Simulation summary

r2SCAN+rVV10 run on wurtzite ZnO(0001) thin film sandwiched between NiAl(110) electrodes under short-circuit conditions, 8 cation planes thick, CsCl-type NiAl strained to fit the film, abrupt single-domain model (remark: not checked against measurements; carriers spilled into the film in r2SCAN+rVV10, so barriers and fields reflect a pinned band edge, not the interface) finished: out-of-plane polarization in the film's middle as a share of the bulk's = 103 %
r2SCAN+rVV10 run on a shorted capacitor of tetragonal (P4mm) PbZr0.5Ti0.5O3 (001) between V(001) electrodes, 17 cation planes thick, ending in (Zr,Ti)O2, ordered alloy, bcc V strained to fit the film, abrupt single-domain model (remark: not checked against measurements; the electrode is strained by up to 5.3%; carriers spilled into the film in r2SCAN+rVV10, so barriers and fields reflect a pinned band edge, not the interface) finished: out-of-plane polarization in the film's middle as a share of the bulk's = 98 %
r2SCAN+rVV10 run on polar Pca2_1 Hf₀.₅Zr₀.₅O₂(001) slab between the (110) faces of two molybdenum electrodes shorted together, 8 cation planes thick, ordered alloy, bcc Mo strained to fit the film, abrupt single-domain model, polarization counted from cubic fluorite, with Ta in place of the metal of the electrode's first plane at its top interface, polarized toward the top interface (remark: not checked against measurements) finished: out-of-plane polarization in the film's middle as a share of the bulk's = 94 %
r2SCAN+rVV10 run on ferroelectric Pca2_1 Hf₀.₅Zr₀.₅O₂(001) film sandwiched between N-terminated TiN(111) electrodes under short-circuit conditions, 8 cation planes thick, ordered alloy, rock-salt TiN strained to fit the film, abrupt single-domain model, polarization counted from cubic fluorite, with 1/2 O removed for each outermost cation at its top interface, polarized toward the top interface (remark: not checked against measurements; an electrode reconstructed) finished: out-of-plane polarization in the film's middle as a share of the bulk's = 109 %